{"formula": "amorphous indium gallium zinc oxide with an atomic ratio of In:Ga:Zn = 2:1:2", "case": "Zn atom (neighbours O at 1.92, 1.96, 1.98 and 2.04 Å; nearest metal Ga at 3.25 Å; 3.1 Å from the defect) at interstitial H (charge +1; as a hydroxyl; nearest metals Zn at 2.4 Å, In at 2.7 Å, In at 2.7 Å, In at 2.8 Å and Zn at 2.9 Å)", "xc": "r²SCAN", "remark": "such values missed their lab check; a learned potential made the glass", "⁶⁷Zn NMR quadrupolar coupling parameter C_Q [MHz]": -13.5, "η_Q": 0.19}
{"formula": "amorphous indium gallium zinc oxide with an atomic ratio of In:Ga:Zn = 2:3:1", "case": "Ga atom (with a share of the trapped electrons; neighbours O at 1.85, 1.85 and 1.94 Å; nearest metal In at 2.70 Å; 1.68 Å from the defect) at an O vacancy with one H 2.5 Å away (charge -1; as H on metal; the missing O was bonded to 2 In, 1 Ga and 1 Zn; the metals nearest to the vacant site are In at 1.6 Å, Ga at 1.7 Å, Zn at 2.3 Å, In at 2.6 Å and In at 3.5 Å)", "xc": "r²SCAN", "remark": "such values missed their lab check; a learned potential made the glass; metals trap two of the electrons, and in HSE06 such forms are almost never as stable as charge +1", "gallium-71 quadrupolar coupling C_Q [MHz]": 12.8, "η_Q": 0.11}
{"formula": "pristine Ir(111)", "case": "band of the bend of IrH bonded to 9 Ir and Si (the higher in wavenumber of 2 such; one mode per cell) at the reacting site before the step SiH2Cl* → SiH2* + Cl* (earlier: SiH2Cl2 dissociates at its bond to Cl), 1.0 nm² cell", "xc": "r2SCAN+rVV10", "remark": "one H had left the Si atom beforehand, which the equation doesn't show", "relative contribution of the named vibration to the band [%]": 80}
{"formula": "amorphous indium gallium zinc oxide with an atomic ratio of In:Ga:Zn = 5:1:6", "case": "O atom (neighbours Zn at 2.03 Å (which has 5 O), In at 2.06 Å (5 O), In at 2.14 Å (5 O), In at 2.34 Å (6 O)), defect-free, quenched sample 5", "xc": "r²SCAN", "remark": "not checked against measurements; a learned potential made the glass", "initial-state O 1s core-level binding energy shift relative to the O average in the defect-free film [eV]": 0.05}
{"formula": "Ga–N bond cleavage in Ga(OH)₂(H₂O)-NHGa(OH)₂(H₂O) (a cluster model of GaN) by HF₂⁻ in aqueous solution", "case": "3 further explicit waters, etchant at 1 mol/L, a path on which the metal first binds the new group", "xc": "r2SCAN-D4/SMD//B3LYP-D4", "remark": "this method missed its lab check; includes the metal's uptake of water; the metal may hold too few waters; forms with a further bridge, which can be much lower, were left out", "ΔG of the product complex vs. separated reactants (25 °C) [kJ/mol]": -57.6}
{"formula": "pristine β-Ga₂O₃(010)", "case": "C atom (bonded to H, N and C; one of 2 alike) of intact adsorbed pyridine, coverage 0.73 per nm²", "xc": "HSE06 ΔSCF on r2SCAN+rVV10 geometries", "remark": "not checked against measurements; the surface is metastable, as it has a lower form", "C 1s CLBE shift referenced to the C bonded to H, N and C in the free pyridine molecule [eV]": 0.87}
{"formula": "cleavage of the B–N bond between B(NH₂)₂ and NHB(NH₂)₂ by OH⁻ (aq), cluster model of BN", "case": "3 further explicit waters, etchant at 1 mol/L, associative path", "xc": "LC-ωPBE-D3(BJ)/SMD//B3LYP-D4", "remark": "this method missed its lab check", "Gibbs energy change ΔG for forming the prereaction complex from the separated reactants at 25 °C [kJ/mol]": 36.1, "first transition-state free energy referenced to the reactants at infinite separation (boron–oxygen bond formation, 25 °C) [kJ/mol]": 104.3, "ΔG of the first intermediate (adduct) vs. separated reactants at 25 °C [kJ/mol]": 59.8, "Gibbs free energy of the second transition state (H transfer) relative to the separated reactants at 25 °C [kJ/mol]": 72.1, "relative Gibbs energy of the adduct INT2 (25 °C, separated reactants as zero) [kJ/mol]": 67.5, "Gibbs energy ΔG of the B–N bond-breaking transition state TS3 at 25 °C referenced to infinitely separated reactants [kJ/mol]": 80.4}
{"formula": "a-Ga-Zn-O (cation ratio Ga:Zn = 1:5)", "case": "Zn atom (neighbours O at 1.92, 2.00, 2.14 and 2.41 Å; H at 1.61 Å; nearest metal Zn at 2.92 Å; 1.61 Å from the defect) at interstitial H (charge -1; as H on metal; nearest metals Zn at 1.6 Å, Zn at 1.6 Å, Zn at 2.8 Å, Zn at 2.9 Å and Zn at 3.2 Å)", "xc": "HSE06 on r2SCAN geometries", "remark": "such values missed their lab check; a learned potential made the glass; usually not the lowest form at this charge; includes a lasting rearrangement of the glass", "⁶⁷Zn NMR quadrupolar coupling parameter C_Q [MHz]": -20.8, "η_Q": 0.62}
{"formula": "interstitial H near the interface of monoclinic ZrO2(001) on amorphous SiO2", "case": "0.1 Å into the amorphous SiO2 from interface 1, bonded to 1 O at charge +1, bonded to 1 Si + 1 Zr at charge -1", "xc": "HSE", "remark": "one site in one model; shallow levels aren't counted", "favored charge state at E_F = E_V of monoclinic ZrO₂ [e]": 1, "lowest-energy charge state with E_F at the CBM of monoclinic ZrO₂ [e]": -1}
{"formula": "(110)-oriented rutile SnO₂ with a bare surface", "case": "reaction Sn* + 2 Al(C2H5)3(g) → [2 Al in Sn's place, with 2 C2H5 adsorbed]* + Sn(C2H5)4(g) at a top Sn atom (originally bonded to 5 O), 1.29 nm² cell", "xc": "HSE06-D3(BJ)//r2SCAN+rVV10", "remark": "not checked against measurements; a state may be metastable; sensitive to the slab's thickness", "reaction energy ΔE of the surface conversion [eV]": -8.61}
{"formula": "IrSi (iridium monosilicide)", "sg": "Pnma", "case": "Be diffusion via vacancies, on Si's site, paired with a vacancy of Si, axes b < a < c", "xc": "optB86b-vdW on r2SCAN geometries", "remark": "not checked against measurements", "E_b(solute–vacancy), with E_b > 0 for attraction [eV]": 0.11}
{"formula": "monolayer of NbOI₂-type NbOClI (Cl and I on alternate bridges, with the metals paired across Cl)", "case": "in a form with no polar shift, on its own relaxed lattice", "xc": "r²SCAN", "remark": "not checked against measurements", "energy referenced to the polar configuration [meV per 8-atom cell]": 17.89}
{"formula": "Zr(CH₃O) adsorbate on the Si-terminated (021) surface of ZrSi₂ (axis setting c < a < b)", "xc": "optB88-vdW//rev-vdW-DF2", "remark": "the same calculation in rev-vdW-DF2 missed its lab check", "formation energy taking Zr(s), CH₄(g), H₂O(g) and H₂(g) as the reference states [eV]": -1.42}
{"formula": "reaction Al(acac)Cl2* → AlCl2* + acac* on Al/Cu-terminated θ-CuAl2(101)", "case": "acac: acetylacetonate", "xc": "harmonic transition-state theory on RPBE//rev-vdW-DF2", "remark": "DFT didn't follow the whole path", "log10 of the reverse reaction rate per site in s⁻¹ at unit coverages and 300 °C": 8.9, "log10 of the reactive sticking coefficient at 300 °C": -12.7}
{"formula": "4H-SiC", "sg": "P63mc", "case": "interstitial Mo, 4H polytype, charge +1, spin 1/2, about C3v symmetry, nucleus: Si with 4 C at 1.83 to 1.88 Å, 3.99 Å from the atom with the most spin, mean of 3 alike", "xc": "DD-PBE0 on HSE06 geometries", "∫(ρ↑ − ρ↓) dV over the atom's Voronoi cell [electrons]": 0.005}
{"formula": "Pt(111)-electrode/monoclinic HfO₂(010)/Pt(111)-electrode structure", "case": "Hf atom (bonded to 4 O at 1.97 to 2.08 Å, 1 Pt at 2.67 Å and 1 N at 2.74 Å; bonded to the added N; 2.5 Å into the monoclinic HfO2(010) from the electrode's outer plane) at interstitial N (1.2 Å outside the electrode's outer plane) in a stack", "xc": "r2SCAN ΔSCF", "remark": "atoms' shifts narrowly missed their lab check; one small model of the interface; the shift's zero is unsure by a few tenths of an eV; the frozen core made Hf's shifts 21% too large in test molecules", "Hf 4f core-level shift relative to the mean binding energy 3 to 5.5 Å from the metal in defect-free monoclinic HfO₂(010) [eV]": -0.43}
{"formula": "hafnon (hafnium silicate)", "case": "Ti_Hf-P_Si complex, charge -1, spin 1, about Cs symmetry, nucleus: P with 4 O at 1.51 to 1.56 Å, part of the defect, 3.17 Å from the atom with the most spin", "xc": "r2SCAN on HSE06 geometries", "remark": "the isotropic part lacks core polarization", "³¹P Fermi contact hyperfine constant [MHz]": 2.77, "b(³¹P) (A∥ = a + 2b) [MHz]": 1.07}
{"formula": "amorphous indium gallium zinc oxide with an atomic ratio of In:Ga:Zn = 1:3:6", "case": "Ga atom (bonded to 4 O; to 5 O without the defect; 3.86 Å from the defect) at an O vacancy (charge +2; the missing O was bonded to 2 Ga and 1 Zn; nearest metals Ga at 1.6 Å, Ga at 2.0 Å, Zn at 2.4 Å, Ga at 3.3 Å and Zn at 3.3 Å)", "xc": "r²SCAN", "remark": "such values missed their lab check; a learned potential made the glass; includes a lasting rearrangement of the glass", "gallium-71 quadrupolar coupling C_Q [MHz]": -18.6, "η_Q": 0.73}
{"formula": "polar orthorhombic (Pca21) Hf₀.₇₅Zr₀.₂₅O₂ with Gd on 6.25% of the cation sites and compensating vacancies on 1.56% of the O sites", "case": "stress-free, one quasi-random Hf23Zr7Gd2O63 cell", "xc": "r2SCAN+rVV10", "CN_eff(Gd)": 6.4, "average bond length of Gd [Å]": 2.292, "CN_eff(Hf)": 6.7, "average bond length of Hf [Å]": 2.130, "CN_eff(Zr)": 6.6, "average bond length of Zr [Å]": 2.142}
{"formula": "gas-phase reaction of (η5-C5H5)In with HCl to form InCl and C5H6", "xc": "transition-state theory with Eckart tunneling on r2SCAN-D4//ωB97X-D3(BJ)", "remark": "the same calculation in ωB97M-V missed its lab check on rates", "decadic logarithm of the reaction rate constant in cm³ per molecule per second at 100 °C in the high-pressure limit": -15.6, "decadic logarithm of the reaction rate constant in cm³ per molecule per second at 200 °C in the high-pressure limit": -15.0, "decadic logarithm of the reaction rate constant in cm³ per molecule per second at 300 °C in the high-pressure limit": -14.6, "decadic logarithm of the reaction rate constant in cm³ per molecule per second at 400 °C in the high-pressure limit": -14.2}
{"formula": "Ge (germanium)", "sg": "Fd3̄m", "case": "interstitial Li at the perfect screw dislocation, Burgers vector 1/2⟨110⟩, line along ⟨110⟩, core structure: glide set, reconstructed with a double period, one defect per 16.1 Å of line", "xc": "HSE06 on r2SCAN geometries", "remark": "the same calculation in r2SCAN missed its lab check in Si; the clean core has a lower form, which was corrected for; an electronic state is unsure", "E_b to the dislocation (q = +1, E_b > 0 attractive) [eV]": 0.40}
{"formula": "the reaction Al(N(CH3)2)2* + Ti(CH3)Cl3* → Al(N(CH3)2)2Cl* + Ti(CH3)Cl2* on Al-terminated Al3Ti(110)", "xc": "RPBE//rev-vdW-DF2", "remark": "this method puts whole depositions too far uphill", "reaction energy for separately adsorbed reactants and products [eV]": 0.08}
{"formula": "surface reaction MoO₂Br₂_ad → MoOBr₂_ad + O_ad on Si-terminated Mo₃Si(110) in the presence of 17.7 coadsorbed Mo per nm²", "case": "1.35 nm² cell", "xc": "rev-vdW-DF2", "remark": "this method missed its lab check on clean surfaces' barriers; the barrier may be too high, as the path starts above the reactants' lowest state; the clean surface's value is doubtful", "transition-state energy relative to that on the clean surface, both referenced to the gas phase [eV]": -4.50}
{"formula": "Ta(CH2) adsorbed on N-terminated ε-TaN(10-11)", "xc": "rev-vdW-DF2", "minimum adsorbate–surface Ta–N distance [Å]": 2.00, "shortest Ta(adsorbate)–Ta(surface) bond length [Å]": 2.87, "minimum adsorbate–surface C–Ta distance [Å]": 2.35, "length of the Ta–C bond in the adsorbed state [Å]": 1.99, "max. C-H bond length (adsorbate) [Å]": 1.15, "length of the Ta–H bond in the adsorbed state [Å]": 2.23}
{"formula": "substitutional F at the O site in a-InGaZnO with In:Ga:Zn = 1:3:2", "case": "at an O site originally bonded to Ga at 1.82 Å, Ga at 1.83 Å, Zn at 1.99 Å", "xc": "HSE", "remark": "a learned potential made the glass; not checked against measurements; one site in one model", "Fermi level, counted upwards from the conduction band minimum, at which the ion takes two electrons and parts into a neutral O vacancy and a distant ion (charge +1) [eV]": -0.06}
{"formula": "amorphous indium gallium zinc oxide with an atomic ratio of In:Ga:Zn = 3:2:1", "case": "O atom (neighbours Zn at 2.04 Å (which has 4 O), Zn at 2.05 Å (3 O), In at 2.06 Å (6 O), In at 2.13 Å (6 O); 3.56 Å from the defect) at an O vacancy holding one H (charge -1; as H on metal; the missing O was bonded to 1 In, 1 Ga and 1 Zn; nearest metals In at 1.9 Å, Ga at 2.0 Å, Zn at 2.4 Å, In at 2.5 Å and Ga at 3.0 Å)", "xc": "LAK on r2SCAN geometries", "remark": "such values missed their lab check; a learned potential made the glass; it may ionize in a larger cell; metals trap two of the electrons, and in HSE06 such forms are almost never as stable as charge +1; includes a lasting rearrangement of the glass", "C_Q(¹⁷O) [MHz]": 3.19, "η_Q": 0.75}
{"formula": "pristine Rh(111)", "case": "band of the rock of CH3 bonded to Si (mixed with the antisymmetric Si-C stretch of CH3 bonded to Si; the lower in wavenumber of 2 such; 3 modes per cell) at the reacting site after the step SiMe3(NMe2) → SiMe3* + NMe2*, 1.0 nm² cell", "xc": "r2SCAN+rVV10", "remark": "such values missed their lab check in r2SCAN+rVV10; the product may have lower forms", "ν̃_harm of the band's lowest-wavenumber component [1/cm]": 661, "position of the band's highest-lying mode in the harmonic approximation [1/cm]": 723}
{"formula": "cation-codoped polar orthorhombic Hf₀.₅Zr₀.₅O₂ containing Y (3.12% of cation sites) and P (3.12% of cation sites)", "case": "stress-free, one quasi-random Hf15Zr15YPO64 cell, single domain, axis 1 the long one and 3 along the polarization as counted from fluorite", "xc": "HSE", "remark": "not checked against measurements", "piezoelectric stress coefficient e33 [C m⁻²]": -1.21, "piezoelectric stress coefficient e31 [C m⁻²]": -2.01, "piezoelectric stress coefficient e32 [C m⁻²]": -1.59, "piezoelectric stress coefficient e15 [C m⁻²]": -0.26, "piezoelectric stress coefficient e24 [C m⁻²]": 0.55}
{"formula": "α-cristobalite SiO₂(101) surface with 4.9 single silanol groups per nm²", "case": "band of the Hf-O stretch of O bonded to C and Hf (mixed with the Hf-C stretch of CH3 bonded to Hf; one mode per cell) at the reacting site after the step O-H* + Hf(MeCp)2Me(OMe) → O-Hf(MeCp)Me(OMe)* + MeCpH, 1.6 nm² cell", "xc": "GGA-PBEsol", "remark": "the product may have lower forms", "average length of the bonds undergoing the stretching vibration [Å]": 1.957}
{"formula": "gallium at the coincidence-lattice interface of molybdenum (110) with the (0001) face of β-phase Si₃N₄", "case": "one solute atom per 1.05 nm², matched at 15:2 surface cells, rotated by 19.5°, Si3N4 strained by 3.6% and 1.5%", "xc": "RPBE", "remark": "the same calculation in r2SCAN missed its lab check; an idealized interface, with no sites tried inside the Si3N4; the fracture surfaces are metastable; the parted face has a broken bond, near which the guest sits; includes a transfer of charge that parted faces wouldn't have", "Rice-Wang change in work of separation per solute atom, solute on the Si₃N₄ fracture surface (negative if embrittling) [eV]": -1.10}
{"formula": "Si (silicon)", "case": "Te_Si-Se_Si complex, net spin 1 μB at charge +1 and 0 μB at charge 0", "xc": "DD-r2SCAN", "remark": "depends on the cell's size", "ΔQ in the one-dimensional configuration coordinate diagram (+1/0) [amu^½ Å]": 0.69, "ΔR_max between charge states +1 and 0 [Å]": 0.05}
{"formula": "bilayer of GaSe-type GaInTe2 (Te-Ga-In-Te from the bottom) on GaSe-type GaInTe2 (Te-In-Ga-Te from the bottom) in AbbA BccB stacking", "case": "sites lettered from the bottom, anions in capitals", "xc": "r2SCAN+rVV10", "remark": "not checked against measurements", "VBM relative to the vacuum level above (at 0.12 of the way from Γ to K) [eV]": -5.288, "layer-resolved VBM weight (layer 1, numbered bottom to top) [%]": 48, "layer-resolved VBM weight (layer 2, numbered bottom to top) [%]": 52, "conduction band minimum at M relative to the top vacuum level [eV]": -4.132, "CBM weight on layer 1 from the bottom [%]": 71, "CBM weight on layer 2 from the bottom [%]": 29}